Calculated properties

We ran r2SCAN+rVV10 on a Mg atom (bonded to 5 C, and to 2 O of the surface) of intact adsorbed MgCp2 on (-111)-oriented monoclinic ZrO2 after surface hydroxylation (4.5 × 10¹⁴ OH/cm² in bridging sites) (coverage 0.75 × 10¹⁴ cm⁻²) (remark: partly dissociated, with a bond stretched by over 18%; a bond of the surface opens) and found that its minimum Mg–C bond length is 2.32 Å, its d_max(Mg–C) is 2.54 Å, its shortest adsorbate–surface Mg–O distance is 2.00 Å, its maximum Mg–O bond distance to the substrate is 2.10 Å and its height above the topmost non-hydrogen atom of the adsorbate-free surface is 1.2 Å.

When a Ga atom (bonded to 4 O; 3.33 Å from the defect) at an O vacancy (charge +2; the missing O was bonded to 3 Ga; nearest metals Ga at 2.2 Å, Ga at 2.5 Å, Ga at 2.6 Å, Ga at 3.1 Å and Zn at 3.1 Å) in amorphous Ga-Zn oxide (Ga:Zn = 5:1) is calculated with LAK on r2SCAN geometries (remark: such values missed their lab check; a learned potential made the glass), the ⁷¹Ga quadrupolar coupling constant C_Q is 19.1 MHz.

We ran r2SCAN on Ar_i diffusion in W in Im-3m (remark: not checked against measurements; the small cell strains the interstitial, raising its energy; the small cell strains the saddle, raising its energy) and found that its Em (3D diffusion, without ZPE) is 0.31 eV and its zero-point-corrected energy barrier to three-dimensional migration is 0.29 eV.

We ran r2SCAN ΔSCF on a defect pair of a W-for-Hf substitution and a C-for-O substitution in hafnium zirconium oxide (HfZrO4) in Pc (polar orthorhombic phase, Hf and Zr in alternate (001) planes, charge 0, on the O site with 2 Hf at 2.04 to 2.13 Å and 1 Zr at 2.17 Å, atom: Hf with 6 O at 2.04 to 2.24 Å and 1 C at 2.28 Å, 2.3 Å from the defect) (remark: such values missed their lab check, which had only other elements; the frozen core may make Hf's shifts 10 to 20% too large) and found that its change in hafnium 4f binding energy from its perfect-crystal value is -0.26 eV, its Hf 4f initial-state CLS vs. defect-free bulk is -0.09 eV and its screening contribution to the Hf 4f binding-energy shift with respect to the pristine crystal is -0.17 eV.

We ran r2SCAN+rVV10 on the etch step (*N)2SiF2 + H2O(g) → (*N)SiF2(OH) + *NH (H2O breaking the Si-N back bond; once the site has reacted with 1 HF) on β-Si3N4(10-10) with NH2 and NH coverages of 4.5 and 4.5 nm⁻² (in-plane cell area of 1.32 nm²) and found that its dipole change Δμ per cell along the outward surface normal (adsorbed-product state minus starting surface) is -0.01 e Å.

We ran r2SCAN on yttrium-substituted HfO2 in the ferroelectric o-phase (Pca21) with a cation doping level of 12.5%, a compensating vacancy concentration of 3.12% of O sites and sequential dopant filling of adjacent (001) cation layers (stress-free Hf28Y4O62 supercell, uniform ferroelectric switching through the tetragonal phase) (remark: the same calculation in r2SCAN+rVV10 missed its lab check; a more distorted form of the stress-free polar phase is lower; real films switch at far lower fields) and found that its intrinsic coercive field from the maximum slope of the switching path, forward is 10.6 MV/cm and its backward-switching intrinsic Ec, from the steepest gradient of the energy–polarization path is 7.6 MV/cm.

We ran r2SCAN+rVV10 on an N atom (bonded to 2 H and C, and to Zn of the surface; donating an H bond to S) of intact adsorbed aniline on bare zinc-blende ZnS(110) (coverage 0.82 × 10¹⁴ cm⁻²) and found that its minimum N–H bond length is 1.01 Å, its d_max(N–H) is 1.02 Å, its N–C bond length is 1.43 Å, its adsorbate–substrate bond distance d(N–Zn) is 2.17 Å, its H···A contact length of the donated hydrogen bond (A = S) is 2.51 Å and its height above the topmost non-hydrogen atom of the adsorbate-free surface is 1.4 Å.

We ran harmonic transition-state theory on RPBE//rev-vdW-DF2 on the reaction CH3NH* → CH3* + NH* on Pt(111) and found that its log10(k1/s⁻¹), forward step, T = 200 °C is -6.2, its log10(k1/s⁻¹), forward step, T = 300 °C is -2.7, its log10(k1/s⁻¹), forward step, T = 400 °C is -0.3 and its log10 of the reverse reaction rate per site in s⁻¹ at unit coverages and 300 °C is -5.6.

When hydrogen atom transfer from adsorbed 1,3-cyclohexadiene to the Rh(100) surface to leave the adsorbed CH2CHCHCHCHCH ring (chd: 1,3-cyclohexadiene) is calculated with RPBE//rev-vdW-DF2, the activation barrier relative to the adsorbed reactant is 0.29 eV and the energy of the activated complex relative to the reactant in the gas phase is -0.72 eV.

We ran PW6B95-D3(BJ)//ωB97X-D3(BJ) on gaseous RhO(acac)(cod) (acac: acetylacetonate, cod: 1,5-cyclooctadiene) (remark: the singlet is spin-contaminated, so the true gap may be twice this) and found that its singlet–triplet gap (ES − ET) is 22.7 kJ/mol.

We ran harmonic transition-state theory on RPBE//rev-vdW-DF2 on the reaction Sc(Me-amd)2* + H* → Sc(Me-amd)* + HMe-amd* on Sc/Si-terminated ScSi(010) (axes c < a < b) (HMe-amd: N,N'-dimethylacetamidine, Me-amd: N,N'-dimethylacetamidinate) (remark: the saddle is only one stage's, and another may be higher; DFT didn't follow the whole path) and found that its log10(kf/s⁻¹) at 200 °C, per site at unit coverages is -16.5, its log10(kf/s⁻¹) at 300 °C, per site at unit coverages is -11.4, its log10(kf/s⁻¹) at 400 °C, per site at unit coverages is -7.8 and its log10 of the reverse reaction rate per site in s⁻¹ at unit coverages and 300 °C is 8.9.

We ran r2SCAN on a defect pair of a missing Si atom and a P-for-Si substitution in 4H-SiC in P63mc (Si_h–Si_k site pair, M(q = -1) = 2 μ_B, M(q = -2) = 1 μ_B) (remark: such energies were too low in their lab check) and found that its vertical PL energy, conduction band electron captured by the defect at q = -1 is 0.38 eV, its vertical electron photoionization energy of the defect in charge state -2 is 0.93 eV, its vertical photoluminescence energy for hole capture at charge -2 is 1.67 eV and its vertical optical ionization energy, hole to the valence band, initial charge state -1 is 2.22 eV.

We ran HSE06 + transition-state theory with a kT/h prefactor on a regular Si-N bond near the nitrided SiO2/4H-SiC interface on the polar faces (1.2 Å into the 4H-SiC from interface 2, the C face, (000-1), of 4H-SiC against nitrided SiO2, total charge 0, reaction: among the atoms of Si-N + H2O, a step that breaks O-H and forms N-H and Si-O) (remark: one path at one site in one model; a more direct path may be much lower; not checked against measurements) and found that its log10(k_forward [s⁻¹]), ZPE included, at 125 °C is 8.9, its log10(k_forward [s⁻¹]), ZPE included, at 400 °C is 10.8, its common logarithm of the zero-point-corrected back-reaction rate in s⁻¹ at 125 °C is 10.1 and its common logarithm of the zero-point-corrected back-reaction rate in s⁻¹ at 400 °C is 11.5.

We ran HSE06 on a defect pair of an O-for-N substitution and an O-for-N substitution in aluminum nitride (AlN) (charge -1, spin 1/2, about C1 symmetry, nucleus: Al with 3 N at 1.94 to 1.98 Å and 1 Al at 2.54 Å, 3.0 Å from the atom with the most spin) (remark: this charge is never the stable one) and found that its e²qQ/h of ²⁷Al is -9.33 MHz, its asymmetry parameter η is 0.38, its local spin population from Voronoi analysis is 0.162 electrons, its spin-up minus spin-down s occupation in the atom's PAW sphere is -0.007 electrons, its atomic p spin population ρp (PAW sphere) is 0.021 electrons and its atomic d spin population ρd (PAW sphere) is 0.022 electrons.

We ran RPBE//r2SCAN+rVV10 on the reaction InMe3 → InMe2* + Me* (dissociative adsorption) on bare monoclinic WO3(001) (1.08 nm² cell) (remark: not checked against measurements) and found that its ΔE_rxn from the separated reactants to the product is 1.20 eV.

We ran r2SCAN+rVV10 on a surface Hf atom (bonded to 5 O and N, and to F of the adsorbate; 1.2 Å below the adsorbate-free surface's top heavy atom) beside reacted HF (split into F (on Hf) and H (on N)) on aminated monoclinic HfO2(001), with 3.8 bridging NH2 and 3.8 bridging OH per nm² (coverage 0.95 per nm²) (remark: the surface is metastable, as it has a lower form; other products may be lower) and found that its minimum Hf–O bond length is 2.00 Å, its d_max(Hf–O) is 2.23 Å, its Hf–N bond length is 2.38 Å and its bond length between surface Hf and adsorbate F is 2.13 Å.

When an ordered monolayer of the phosphonic acid C18H39O3P (R-PO(OH)2 → RPO3* + H2, R = octadecyl) on bare Ru(0001) (4.54 molecules per nm², 2 per cell) is calculated with r2SCAN+rVV10 on rev-vdW-DF2 geometries (remark: this kind of calculation missed its lab check; such changes were mostly too negative), the work function difference (coated minus uncoated) is -1.08 eV.

When C-doped Pca2₁ HfO2 with C substituting on 1.56% of the anion sublattice and compensating O vacancies on 1.56% of O sites (Hf32CO62 cell at zero stress, coherent polarization reversal in which polar layers become spacers and vice versa) is calculated with r2SCAN+rVV10 (remark: this method missed its lab check; another path to the same state is lower; real films switch at far lower fields), the intrinsic coercive field from the maximum slope of the switching path, forward is 15.2 MV/cm and the backward-switching intrinsic Ec, from the steepest gradient of the energy–polarization path is 15.2 MV/cm.

When gaseous ZrCl(OMe) (name: chloro(methoxo)zirconium) is calculated with binary-encounter-Bethe (BEB) theory on G0W0 levels//ωB97X-D3(BJ) (remark: not checked against measurements; a ground state's spin is unsure), the peak total electron-impact ionisation cross-section is 14.1 Å² and the electron energy at which the ionization cross section peaks is 69 eV.

When an O atom (bonded to 3 Ga; 3.03 Å from the defect) at interstitial H (charge -1; as H on metal; nearest metals Ga at 1.5 Å, Ga at 2.5 Å, Ga at 2.8 Å, Ga at 3.0 Å and Ga at 3.2 Å) in a-Ga2O3 is calculated with r2SCAN (remark: such values missed their lab check; a learned potential made the glass; usually not the lowest form at this charge; includes a lasting rearrangement of the glass), the ¹⁷O NMR quadrupolar coupling parameter C_Q is 6.52 MHz and the electric field gradient asymmetry parameter is 0.44.

When an N atom (bonded to 2 C and Ta, and to Ga of the surface) of intact adsorbed Ta(NMe2)5 on bare amorphous InGaZnO4 (coverage 0.86 per nm²) is calculated with r2SCAN ΔSCF on r2SCAN+rVV10 geometries (remark: not checked against measurements; one small patch, and a learned potential made the glass; partly dissociated, with a bond stretched by over 18%; at best metastable, as a reacted form is lower; a bond of the surface opens), the core-level N 1s binding-energy shift relative to N bonded to 2 C and Ta in gaseous Ta(NMe2)5, a mean over 5 such atoms is 1.31 eV, the initial-state part of the N 1s shift relative to N bonded to 2 C and Ta in gaseous Ta(NMe2)5, a mean over 5 such atoms is 2.29 eV and the final-state contribution to the N 1s core-level shift vs. N bonded to 2 C and Ta in gas-phase Ta(NMe2)5, averaged over 5 such atoms is -0.98 eV.

We ran DD-PBE0 on a-In-Ga-Zn-O (In:Ga:Zn = 2:1:2) containing an O_i defect (site stable as a peroxide at charge 0, O coordinated by Ga (2.12 Å) and In (2.23 Å), its partner O by Ga (1.94 Å) and Zn (1.97 Å), with EF at the CBM and the chemical potential taken from ½O2) (remark: a learned potential made the glass; not checked against measurements, and a related check on crystals missed; one site in one model) and found that its formation energy in charge state -2 is -1.60 eV.

When a surface Al atom (bonded to 9 Al, and to C of the adsorbate; level with the adsorbate-free surface's top heavy atom) beside the adsorbed product of the step CCTBA → CO* + C11H10Co2O5* (CCTBA dissociates at its Co-C bond) on uncovered (111) face of aluminum (coverage 0.91 × 10¹⁴ cm⁻²) is calculated with r2SCAN ΔSCF on r2SCAN+rVV10 geometries (remark: its lab check passed, but had no case like this; the product may have lower forms), the Al 2p3/2 core-level binding energy relative to EF (calibrated against one experimental peak) is 72.91 eV, the binding energy offset of the aluminum 2p3/2 photoemission peak from the substrate's own peak is 0.26 eV, the Al 2p3/2 core-level shift excluding final-state screening, relative to the same line of the substrate is 0.16 eV and the core-hole screening contribution to the Al 2p3/2 BE shift relative to the substrate signal is 0.10 eV.

We ran HSE06 ΔSCF on r2SCAN geometries on a defect pair of a F-for-N substitution and an Al-for-Ga substitution in gallium nitride (GaN) (charge 0, atom: F with 1 Al at 1.75 Å and 1 Ga at 2.00 Å, part of the defect) (remark: such values missed their lab check, which had only other elements) and found that its F 1s core-level binding energy shift relative to substitutional F on the N site in charge state +2 is -1.41 eV.

When a defect pair of an In-for-Sn substitution and an Al-for-Sn substitution in rutile SnO2 in P42/mnm (charge -1, spin 1/2, about Cs symmetry, nucleus: Al with 6 O at 1.86 to 2.06 Å, part of the defect, 2.06 Å from the atom with the most spin) is calculated with DD-PBE0 on HSE06 geometries (remark: the isotropic part lacks core polarization), the isotropic component of the aluminum-27 hyperfine interaction is -14.2 MHz and the ²⁷Al anisotropic hyperfine constant b (A∥ = a + 2b) is 1.00 MHz.

We ran r2SCAN+rVV10 on an O atom (in C5HF6O2; bonded to C, and to In of the surface; one of 2 alike) of reacted hexafluoroacetylacetone (enol) (split into C5HF6O2 (on In) and H (on O)) on fluorinated bixbyite In2O3(111), with 3.4 bridging F per nm² (coverage 0.56 per nm²) (remark: other products may be lower) and found that its O–C bond length is 1.25 Å, its adsorbate–substrate bond distance d(O–In) is 2.28 Å and its height above the topmost non-hydrogen atom of the adsorbate-free surface is 0.6 Å.

We ran PBE0-D3(BJ)/SMD//B3LYP-D4 on the aqueous cleavage of the Zn-O bond of Zn(OH)(H2O)2-OGa(OH)2(H2O) (a cluster model of an oxide of In, Ga, Zn or Sn, such as IGZO or ITO) by oxalic acid (3 further explicit waters, etchant at 1 mol/L, a path on which the metal first binds the new group) (remark: this method missed its lab check; the change with temperature is unreliable; the metal has fewer neighbors than in many solids, so may react far more easily than its film; the metal may hold too few waters; ωB97M-V's barriers on metals are below measured ones; forms with a further bridge, which can be much lower, were left out) and found that its base-10 logarithm of the per-bond Eyring rate in s⁻¹ at 80 °C and an etchant concentration of 1 mol L⁻¹ is 8.6.

We ran PBEsol with a finer k-mesh on r2SCAN+rVV10 geometries on a shorted capacitor of polar (Pca21) Hf0.5Zr0.5O2 (001) between HfN(110) electrodes (8 cation planes thick, ordered alloy, rock-salt HfN strained to fit the film, abrupt single-domain model, polarization counted from cubic fluorite) (remark: the same calculation in r2SCAN+rVV10 missed its lab check; the electrode is strained by up to 5.1%; a band edge may be pinned at the Fermi level; electrons in the film probably pin an interface's barrier; includes any change in the interface's bonding) and found that its change in electron barrier height on polarisation reversal (pointing away from the electrode minus towards it) is 0.58 eV.

When the reaction of F⁻(aq) with the low-k SiOCH model cluster Si(OSiH3)(CH3)2-OSiH3 that breaks the Si–O bond (explicit solvation by 3 further H2O, 1 mol dm⁻³ etchant, by an associative mechanism) is calculated with LC-ωPBE-D3(BJ)/SMD//B3LYP-D4 (remark: this method missed its lab check), the Gibbs free energy barrier at 25 °C (largest rise from the reactants or any preceding minimum) is 93.9 kJ/mol and the base-10 logarithm of the per-bond Eyring rate in s⁻¹ at 25 °C and an etchant concentration of 1 mol L⁻¹ is -3.7.

We ran r2SCAN+rVV10 on potassium- and Ta-codoped perovskite BaTiO3 (1 K for Ba, 1 Ta for Ti, 8 f.u.) (Cm structure, one quasi-random supercell, no external stress, pseudo-cubic axes a, b, c from shortest to longest) (remark: this method missed its lab check; the cell is polar, so this may be a frozen ferroelectric's response) and found that its soft-mode frequency along the a axis is 174 cm^-1, its frequency of the soft mode polarized along b is 174 cm^-1, its frequency of the soft mode polarized along c is 180 cm^-1, its relative weight of the soft mode in the phonon part of the permittivity (E ∥ a) is 0.19, its Δε_soft/ε_ion along b is 0.19 and its soft-mode fraction of the ionic dielectric constant along c is 0.16.

When gaseous RhCp(N2) (name: (cyclopentadienyl)(dinitrogen)rhodium) is calculated with G0W0@ωB97X-D3(BJ)//ωB97X-D3(BJ) (remark: not checked against measurements; a ground state's spin is unsure), the binding energy of the occupied level numbered 13 from the HOMO, degenerate sets counted once is 13.8 eV, the binding energy of the occupied level numbered 14 from the HOMO, degenerate sets counted once is 15.9 eV, the binding energy of the occupied level numbered 15 from the HOMO, degenerate sets counted once is 16.4 eV, the binding energy of the occupied level numbered 16 from the HOMO, degenerate sets counted once is 17.5 eV, the binding energy of the occupied level numbered 17 from the HOMO, degenerate sets counted once is 17.9 eV and the binding energy of the occupied level numbered 18 from the HOMO, degenerate sets counted once is 19.7 eV.

When the reaction Si-H* + AlEt3 → Si-Et* + AlHEt2 (ligand's swap with surface hydrogen) on dimerized silicon (100)-(2×1) with one Si–H bond per dimer atom (simulation cell of area 1.18 nm²) is calculated with HSE06-D3(BJ)//r2SCAN+rVV10 (remark: its k-points omit Γ, so the gap may be too wide), the calculated energy gap of the unreacted thin slab including surface states is 2.12 eV, the vacuum-aligned highest occupied eigenvalue of the initial slab is -5.50 eV, the vacuum-aligned lowest empty level of the slab before the surface reaction is -3.38 eV, the calculated E_LUMO − E_HOMO of the thin slab in the TS configuration (surface states counted) is 2.08 eV, the calculated post-reaction bandgap of the thin slab with surface states included and any volatile product desorbed is 2.11 eV and the ε_HOMO of the product slab relative to the vacuum level after removal of any volatile product is -5.30 eV.